Relaxed structures from a DFT study of MoO2I2 adsorbed on Mo(321) precovered with 7.2 CO per nm²

They can include metastable forms and reference structures, such as a clean host or a free molecule. Learned potentials proposed many of the starting structures, and made any amorphous part.

A slab (C8I2Mo67O10), relaxed in rev-vdW-DF2 with the first 30 atoms held:
87
Lattice="9.9571 0 0 -1.9914 11.1768 0 0 0 25" pbc="T T F"
Mo 0 0 6
Mo 7.966 1.863 6
Mo 5.974 3.726 6
Mo 3.983 5.588 6
Mo 1.991 7.451 6
Mo 0 9.314 6
Mo 2.987 0.532 6.841
Mo 0.996 2.395 6.841
Mo 8.961 4.258 6.841
Mo 6.97 6.121 6.841
Mo 4.978 7.983 6.841
Mo 2.987 9.846 6.841
Mo 5.974 1.065 7.683
Mo 3.983 2.927 7.683
Mo 1.991 4.79 7.683
Mo 0 6.653 7.683
Mo 7.966 8.516 7.683
Mo 5.974 10.379 7.683
Mo 8.961 1.597 8.525
Mo 6.97 3.46 8.525
Mo 4.978 5.322 8.525
Mo 2.987 7.185 8.525
Mo 0.996 9.048 8.525
Mo -0.996 10.911 8.525
Mo 3.983 0.266 9.366
Mo 1.991 2.129 9.366
Mo 0 3.992 9.366
Mo 7.966 5.854 9.366
Mo 5.974 7.717 9.366
Mo 3.983 9.58 9.366
Mo 6.964 0.816 10.196
Mo 4.977 2.673 10.19
Mo 2.99 4.52 10.211
Mo 1.013 6.361 10.2
Mo -0.971 8.22 10.191
Mo 6.975 10.116 10.178
Mo 0.009 1.33 11.037
Mo 7.982 3.185 11.047
Mo 0.044 10.628 11.016
Mo 6.017 5.065 11.096
Mo 4.023 6.885 11.066
Mo 2.039 8.765 11.087
Mo 5.024 0.033 11.881
Mo 3.009 1.814 11.879
Mo 1.014 3.683 11.914
Mo -0.976 5.544 11.93
Mo 7.009 7.46 11.894
Mo 4.985 9.297 11.891
Mo 8.069 9.764 12.627
Mo 8.018 0.465 12.708
Mo 0.073 7.877 12.697
Mo 5.969 2.403 12.761
Mo 4.009 4.192 12.759
Mo 2.038 6.106 12.809
Mo 3.045 8.575 13.509
Mo 0.934 0.934 13.617
Mo 6.951 4.817 13.585
Mo 5.042 6.685 13.564
Mo 8.853 2.944 13.688
Mo 1.03 10.271 13.655
Mo 3.88 1.613 14.336
Mo 1.843 3.302 14.277
Mo 8.027 7.314 14.325
Mo 3.884 11.077 14.331
Mo 5.857 9.261 14.39
C 7.301 10.945 14.41
C 7.191 1.758 14.454
Mo 0.015 5.353 14.482
O 3.143 6.793 14.545
C -0.515 9.123 14.512
Mo 3.717 4.928 15.179
O 1.742 4.834 15.547
O 6.907 1.245 15.599
C 1.055 1.325 15.601
O -1.054 8.796 15.606
C 1.689 10.484 15.563
O 6.932 10.597 15.585
C 8.853 3.435 15.654
C 4.626 8.85 15.952
I 6.244 5.839 16.172
C -0.402 6.265 16.237
O 1.838 10.409 16.729
O 1.028 1.334 16.765
O 8.738 3.431 16.817
I 4.251 2.768 16.853
O 4.036 8.611 16.926
O -0.453 6.607 17.342

A slab (C8I2Mo67O10), relaxed in rev-vdW-DF2 with the first 30 atoms held:
87
Lattice="9.9571 0 0 -1.9914 11.1768 0 0 0 25" pbc="T T F"
Mo 0 0 6
Mo 7.966 1.863 6
Mo 5.974 3.726 6
Mo 3.983 5.588 6
Mo 1.991 7.451 6
Mo 0 9.314 6
Mo 2.987 0.532 6.841
Mo 0.996 2.395 6.841
Mo 8.961 4.258 6.841
Mo 6.97 6.121 6.841
Mo 4.978 7.983 6.841
Mo 2.987 9.846 6.841
Mo 5.974 1.065 7.683
Mo 3.983 2.927 7.683
Mo 1.991 4.79 7.683
Mo 0 6.653 7.683
Mo 7.966 8.516 7.683
Mo 5.974 10.379 7.683
Mo 8.961 1.597 8.525
Mo 6.97 3.46 8.525
Mo 4.978 5.322 8.525
Mo 2.987 7.185 8.525
Mo 0.996 9.048 8.525
Mo -0.996 10.911 8.525
Mo 3.983 0.266 9.366
Mo 1.991 2.129 9.366
Mo 0 3.992 9.366
Mo 7.966 5.854 9.366
Mo 5.974 7.717 9.366
Mo 3.983 9.58 9.366
Mo 6.971 10.11 10.142
Mo 6.943 0.823 10.159
Mo 4.964 2.688 10.205
Mo 2.994 4.529 10.237
Mo 1.005 6.369 10.172
Mo -0.981 8.236 10.205
Mo 0.067 1.307 11.021
Mo 0.02 10.642 11.009
Mo 8.006 3.209 11.054
Mo 5.992 5.059 11.119
Mo 4.032 6.918 11.115
Mo 2.042 8.78 11.064
Mo 5.012 9.317 11.843
Mo 5.027 0.005 11.94
Mo 3.018 1.824 11.864
Mo 1.019 3.67 11.903
Mo -0.959 5.599 11.916
Mo 7.003 7.411 11.924
Mo 8.026 0.51 12.579
Mo 1.988 6.164 12.717
Mo 0.073 7.916 12.711
Mo 7.951 9.779 12.663
Mo 5.967 2.445 12.761
Mo 4.008 4.221 12.879
Mo 0.833 10.344 13.424
Mo 8.985 2.974 13.477
Mo 5.013 6.694 13.605
Mo 7.137 4.774 13.739
Mo 3.208 8.775 13.658
Mo 0.874 0.906 13.925
Mo 1.936 3.295 14.28
Mo 5.888 9.183 14.289
Mo 3.984 1.575 14.37
Mo 0.089 5.349 14.41
C -0.845 9.253 14.357
C 8.889 0.066 14.454
Mo 8.103 7.4 14.52
Mo 6.55 0.334 14.627
C 6.955 2.813 14.634
C 2.579 10.586 14.556
O 4.351 5.11 14.75
Mo 2.686 6.175 15.085
O -0.427 10.27 15.149
O 6.397 10.829 15.624
O 4.669 0.079 15.731
O 7.058 2.135 15.703
O 1.575 4.574 15.681
C 7.11 5.362 15.7
C 0.598 1.693 15.776
C 3.941 2.783 16.022
C 7.445 8.23 16.227
I 4.108 8.203 16.325
I 0.409 7.189 16.515
O 0.374 1.934 16.887
O 6.951 5.307 16.858
O 4.032 3.313 17.046
O 7.263 8.587 17.32

A slab (C8I2Mo67O10), relaxed in rev-vdW-DF2 with the first 30 atoms held:
87
Lattice="9.9571 0 0 -1.9914 11.1768 0 0 0 25" pbc="T T F"
Mo 0 0 6
Mo 7.966 1.863 6
Mo 5.974 3.726 6
Mo 3.983 5.588 6
Mo 1.991 7.451 6
Mo 0 9.314 6
Mo 2.987 0.532 6.841
Mo 0.996 2.395 6.841
Mo 8.961 4.258 6.841
Mo 6.97 6.121 6.841
Mo 4.978 7.983 6.841
Mo 2.987 9.846 6.841
Mo 5.974 1.065 7.683
Mo 3.983 2.927 7.683
Mo 1.991 4.79 7.683
Mo 0 6.653 7.683
Mo 7.966 8.516 7.683
Mo 5.974 10.379 7.683
Mo 8.961 1.597 8.525
Mo 6.97 3.46 8.525
Mo 4.978 5.322 8.525
Mo 2.987 7.185 8.525
Mo 0.996 9.048 8.525
Mo -0.996 10.911 8.525
Mo 3.983 0.266 9.366
Mo 1.991 2.129 9.366
Mo 0 3.992 9.366
Mo 7.966 5.854 9.366
Mo 5.974 7.717 9.366
Mo 3.983 9.58 9.366
Mo 6.986 0.785 10.194
Mo 4.983 2.669 10.185
Mo 2.985 4.52 10.173
Mo 0.989 6.402 10.201
Mo -0.979 8.258 10.216
Mo 6.996 10.097 10.21
Mo 0.049 1.314 11.047
Mo 8.011 3.177 11.051
Mo 6.002 5.06 11.068
Mo 4.021 6.914 11.053
Mo 2.01 8.766 11.073
Mo 0.035 10.614 11.087
Mo 4.993 0.012 11.914
Mo 3.032 1.862 11.869
Mo 1.019 3.726 11.903
Mo -0.98 5.586 11.871
Mo 6.987 7.431 11.893
Mo 4.996 9.299 11.88
Mo 8.02 0.433 12.671
Mo 6.044 2.353 12.659
Mo 3.977 4.247 12.705
Mo 2.03 6.092 12.669
Mo 7.981 9.783 12.796
Mo 0.021 7.928 12.879
Mo 8.884 2.806 13.53
Mo 6.898 4.82 13.537
Mo 3.037 8.509 13.47
Mo 1.043 1.054 13.633
Mo 1.084 10.446 13.567
Mo 4.936 6.662 13.669
Mo 1.932 3.564 14.294
Mo 5.957 9.025 14.348
Mo 4.022 11.055 14.327
C 7.355 1.682 14.444
Mo 3.932 1.887 14.438
C 5.246 3.694 14.379
Mo -0.262 5.226 14.394
Mo 7.834 7.154 14.393
C -0.918 10.563 14.893
O -0.099 7.293 14.986
Mo 1.835 6.723 15.134
C 0.226 1.74 15.375
O 6.895 1.372 15.588
O 4.99 3.3 15.58
C 8.345 4.476 15.702
O 1.405 4.85 15.706
I 2.184 9.432 16.025
O -1.049 10.076 15.969
C 5.661 9.959 16.147
C 3.09 1.379 16.244
C 7.296 7.718 16.282
I 4.268 6.342 16.401
O -0.107 1.839 16.491
O 7.738 4.118 16.639
O 5.616 10.333 17.242
O 2.69 1.19 17.31
O 7.236 7.813 17.437

A slab (C8I2Mo67O10), relaxed in rev-vdW-DF2 with the first 30 atoms held:
87
Lattice="9.9571 0 0 -1.9914 11.1768 0 0 0 25" pbc="T T F"
Mo 0 0 6
Mo 7.966 1.863 6
Mo 5.974 3.726 6
Mo 3.983 5.588 6
Mo 1.991 7.451 6
Mo 0 9.314 6
Mo 2.987 0.532 6.841
Mo 0.996 2.395 6.841
Mo 8.961 4.258 6.841
Mo 6.97 6.121 6.841
Mo 4.978 7.983 6.841
Mo 2.987 9.846 6.841
Mo 5.974 1.065 7.683
Mo 3.983 2.927 7.683
Mo 1.991 4.79 7.683
Mo 0 6.653 7.683
Mo 7.966 8.516 7.683
Mo 5.974 10.379 7.683
Mo 8.961 1.597 8.525
Mo 6.97 3.46 8.525
Mo 4.978 5.322 8.525
Mo 2.987 7.185 8.525
Mo 0.996 9.048 8.525
Mo -0.996 10.911 8.525
Mo 3.983 0.266 9.366
Mo 1.991 2.129 9.366
Mo 0 3.992 9.366
Mo 7.966 5.854 9.366
Mo 5.974 7.717 9.366
Mo 3.983 9.58 9.366
Mo 6.975 10.112 10.142
Mo 6.948 0.819 10.151
Mo 4.963 2.684 10.2
Mo 2.988 4.529 10.229
Mo 1.007 6.363 10.189
Mo -0.976 8.235 10.206
Mo 0.063 1.32 11.026
Mo 0.02 10.639 11.01
Mo 8.006 3.212 11.074
Mo 5.999 5.061 11.119
Mo 4.028 6.92 11.099
Mo 2.042 8.782 11.059
Mo 5.007 9.338 11.841
Mo 3.004 1.821 11.852
Mo 1.018 3.691 11.946
Mo -0.967 5.582 11.924
Mo 7.001 7.404 11.921
Mo 3.027 11.17 11.932
Mo 8.036 0.514 12.582
Mo 7.96 9.799 12.644
Mo 5.967 2.379 12.719
Mo 2.053 6.179 12.721
Mo 0.081 7.894 12.709
Mo 4.004 4.196 12.864
Mo 0.826 10.325 13.426
Mo 8.941 2.963 13.502
Mo 5.055 6.756 13.559
Mo 3.197 8.747 13.646
Mo 6.894 4.7 13.721
Mo 0.887 0.908 13.932
Mo 1.962 3.33 14.297
C -0.858 9.229 14.35
Mo 5.937 9.187 14.271
Mo 3.973 1.556 14.359
Mo 8.099 7.364 14.432
C 8.914 0.073 14.459
Mo -0.038 5.354 14.524
Mo 6.554 0.268 14.615
C 6.956 2.776 14.61
O 4.814 5.038 14.614
C 2.573 10.563 14.554
Mo 2.802 5.967 15.057
O -0.446 10.244 15.144
O 6.414 10.822 15.624
O 4.677 0.065 15.724
O 7.041 2.075 15.67
O 1.525 4.53 15.749
C 0.603 1.694 15.778
C 8.424 4.982 15.841
C 3.948 2.803 15.979
I 4.248 8.038 16.247
C 7.534 8.08 16.228
I 0.766 7.268 16.482
O 7.782 4.759 16.799
O 0.36 1.927 16.888
O 4.069 3.37 16.982
O 7.381 8.423 17.329

A slab (C8I2Mo67O10), relaxed in rev-vdW-DF2 with the first 30 atoms held:
87
Lattice="9.9571 0 0 -1.9914 11.1768 0 0 0 25" pbc="T T F"
Mo 0 0 6
Mo 7.966 1.863 6
Mo 5.974 3.726 6
Mo 3.983 5.588 6
Mo 1.991 7.451 6
Mo 0 9.314 6
Mo 2.987 0.532 6.841
Mo 0.996 2.395 6.841
Mo 8.961 4.258 6.841
Mo 6.97 6.121 6.841
Mo 4.978 7.983 6.841
Mo 2.987 9.846 6.841
Mo 5.974 1.065 7.683
Mo 3.983 2.927 7.683
Mo 1.991 4.79 7.683
Mo 0 6.653 7.683
Mo 7.966 8.516 7.683
Mo 5.974 10.379 7.683
Mo 8.961 1.597 8.525
Mo 6.97 3.46 8.525
Mo 4.978 5.322 8.525
Mo 2.987 7.185 8.525
Mo 0.996 9.048 8.525
Mo -0.996 10.911 8.525
Mo 3.983 0.266 9.366
Mo 1.991 2.129 9.366
Mo 0 3.992 9.366
Mo 7.966 5.854 9.366
Mo 5.974 7.717 9.366
Mo 3.983 9.58 9.366
Mo 6.962 0.81 10.197
Mo 4.979 2.679 10.196
Mo 2.991 4.525 10.21
Mo 1.014 6.361 10.203
Mo -0.974 8.221 10.188
Mo 6.982 10.118 10.172
Mo 0.012 1.33 11.03
Mo 7.978 3.187 11.043
Mo 6.014 5.06 11.1
Mo 4.023 6.887 11.066
Mo 2.042 8.758 11.075
Mo 0.055 10.623 11.06
Mo 5.012 0.037 11.859
Mo 3.007 1.83 11.879
Mo 1.008 3.685 11.916
Mo -0.983 5.55 11.932
Mo 7.006 7.46 11.892
Mo 4.986 9.307 11.899
Mo 8.043 9.763 12.621
Mo 8.04 0.481 12.7
Mo 0.073 7.88 12.702
Mo 5.967 2.373 12.769
Mo 4.004 4.196 12.766
Mo 2.035 6.103 12.806
Mo 3.026 8.578 13.493
Mo 0.951 0.925 13.626
Mo 6.945 4.81 13.578
Mo 5.032 6.699 13.574
Mo 0.984 10.293 13.553
Mo 8.85 2.951 13.678
Mo 3.857 1.609 14.335
Mo 1.818 3.303 14.281
Mo 8.013 7.326 14.325
Mo 5.869 9.268 14.398
Mo 3.789 11.015 14.383
C 7.284 10.971 14.413
C 7.184 1.695 14.46
Mo 0.003 5.355 14.484
O 3.138 6.803 14.548
C -0.5 9.106 14.497
Mo 3.708 4.93 15.176
O 1.733 4.84 15.546
O 6.921 1.238 15.616
C 1.133 1.257 15.614
C 8.847 3.414 15.65
O -1.046 8.818 15.597
O 6.924 10.616 15.589
C 2.295 10.609 15.709
C 4.637 8.911 15.994
I 6.231 5.857 16.159
C -0.423 6.273 16.234
O 1.671 10.328 16.672
O 1.112 1.26 16.778
O 8.742 3.41 16.813
I 4.26 2.785 16.854
O 4.121 8.621 16.995
O -0.483 6.615 17.339

A slab (C8I2Mo67O10), relaxed in rev-vdW-DF2 with the first 30 atoms held:
87
Lattice="9.9571 0 0 -1.9914 11.1768 0 0 0 25" pbc="T T F"
Mo 0 0 6
Mo 7.966 1.863 6
Mo 5.974 3.726 6
Mo 3.983 5.588 6
Mo 1.991 7.451 6
Mo 0 9.314 6
Mo 2.987 0.532 6.841
Mo 0.996 2.395 6.841
Mo 8.961 4.258 6.841
Mo 6.97 6.121 6.841
Mo 4.978 7.983 6.841
Mo 2.987 9.846 6.841
Mo 5.974 1.065 7.683
Mo 3.983 2.927 7.683
Mo 1.991 4.79 7.683
Mo 0 6.653 7.683
Mo 7.966 8.516 7.683
Mo 5.974 10.379 7.683
Mo 8.961 1.597 8.525
Mo 6.97 3.46 8.525
Mo 4.978 5.322 8.525
Mo 2.987 7.185 8.525
Mo 0.996 9.048 8.525
Mo -0.996 10.911 8.525
Mo 3.983 0.266 9.366
Mo 1.991 2.129 9.366
Mo 0 3.992 9.366
Mo 7.966 5.854 9.366
Mo 5.974 7.717 9.366
Mo 3.983 9.58 9.366
Mo 6.975 0.808 10.195
Mo 4.985 2.667 10.188
Mo 2.968 4.542 10.162
Mo 0.999 6.386 10.219
Mo -0.987 8.231 10.186
Mo 6.993 10.093 10.198
Mo 0.048 1.317 11.031
Mo 6.021 5.052 11.033
Mo 2.008 8.768 11.045
Mo 7.986 3.193 11.068
Mo 4.003 6.919 11.07
Mo 0.045 10.621 11.082
Mo 3.018 1.851 11.873
Mo 1.04 3.687 11.906
Mo -0.979 5.567 11.93
Mo 6.958 7.416 11.916
Mo 4.992 9.327 11.9
Mo 3.016 11.163 11.888
Mo 3.999 4.264 12.594
Mo 8.086 0.478 12.651
Mo 8.025 9.738 12.69
Mo 6.033 2.341 12.78
Mo 2.074 6.074 12.805
Mo 0.014 7.936 12.777
Mo 4.981 6.697 13.546
Mo 3.054 8.61 13.51
Mo 1.038 0.989 13.645
Mo 1.045 10.302 13.623
Mo 8.968 2.874 13.652
Mo 6.802 4.791 13.733
Mo 3.937 1.677 14.229
C 4.994 3.745 14.347
Mo -0.108 5.286 14.299
Mo 6.019 9.222 14.346
C 7.372 1.641 14.421
Mo 2.076 3.657 14.388
Mo 7.93 7.24 14.524
C 7.448 10.993 14.474
Mo 3.889 11.154 14.486
O 1.838 5.686 14.92
Mo 0.968 7.573 15.091
C 1.5 1.784 15.416
O 4.216 3.452 15.405
O 7.07 1.324 15.616
C 8.925 3.41 15.622
O 6.953 10.678 15.6
C 6.585 5.324 15.668
O -0.597 6.502 15.831
I 3.941 7.841 16.022
C 4.862 0.348 16.226
C 7.248 8.057 16.24
O 1.686 2.384 16.448
I 0.167 9.78 16.355
O 8.847 3.45 16.782
O 6.369 5.32 16.814
O 4.561 0.664 17.302
O 7.013 8.294 17.354

A slab (C8Mo66O8), relaxed in rev-vdW-DF2 with the first 30 atoms held:
82
Lattice="9.9571 0 0 -1.9914 11.1768 0 0 0 25" pbc="T T F"
Mo 0 0 6
Mo 7.966 1.863 6
Mo 5.974 3.726 6
Mo 3.983 5.588 6
Mo 1.991 7.451 6
Mo 0 9.314 6
Mo 2.987 0.532 6.841
Mo 0.996 2.395 6.841
Mo 8.961 4.258 6.841
Mo 6.97 6.121 6.841
Mo 4.978 7.983 6.841
Mo 2.987 9.846 6.841
Mo 5.974 1.065 7.683
Mo 3.983 2.927 7.683
Mo 1.991 4.79 7.683
Mo 0 6.653 7.683
Mo 7.966 8.516 7.683
Mo 5.974 10.379 7.683
Mo 8.961 1.597 8.525
Mo 6.97 3.46 8.525
Mo 4.978 5.322 8.525
Mo 2.987 7.185 8.525
Mo 0.996 9.048 8.525
Mo -0.996 10.911 8.525
Mo 3.983 0.266 9.366
Mo 1.991 2.129 9.366
Mo 0 3.992 9.366
Mo 7.966 5.854 9.366
Mo 5.974 7.717 9.366
Mo 3.983 9.58 9.366
Mo 6.983 0.795 10.196
Mo 4.987 2.661 10.204
Mo 2.976 4.536 10.175
Mo 1.005 6.376 10.216
Mo -0.972 8.232 10.215
Mo 6.992 10.093 10.188
Mo 0.041 1.328 11.035
Mo 7.996 3.192 11.076
Mo 6.022 5.014 11.051
Mo 4.01 6.913 11.056
Mo 2.034 8.768 11.081
Mo 0.037 10.639 11.058
Mo 3.029 1.845 11.872
Mo 1.032 3.695 11.942
Mo 6.972 7.395 11.867
Mo 5 9.316 11.927
Mo 3.02 11.156 11.876
Mo -0.949 5.534 11.961
Mo 8.077 0.479 12.646
Mo 3.948 4.278 12.626
Mo 8.013 9.768 12.698
Mo 6.019 2.316 12.786
Mo 2.005 6.129 12.773
Mo 0.041 7.964 12.768
Mo 4.944 6.754 13.486
Mo 3.053 8.483 13.513
Mo 1.052 10.315 13.539
Mo 1.039 1.011 13.655
Mo 8.916 2.892 13.7
Mo 6.715 4.762 13.716
Mo 3.953 1.694 14.223
Mo 0.024 5.341 14.301
Mo 7.963 7.148 14.284
Mo 6.154 9.154 14.323
C 7.393 1.587 14.441
Mo 2.003 3.588 14.358
C 4.986 3.68 14.368
Mo 3.886 11.023 14.409
C 7.63 10.96 14.595
O 4.114 3.475 15.39
C 2.385 10.16 15.379
C 1.788 1.375 15.496
C 6.433 5.691 15.508
O 6.942 1.204 15.587
C 8.9 3.536 15.615
O 7.052 10.558 15.64
O 1.328 9.738 15.832
C -1.316 8.047 15.994
O 6.138 5.914 16.623
O 2.024 1.461 16.652
O 8.854 3.76 16.762
O -0.971 8.488 17.003
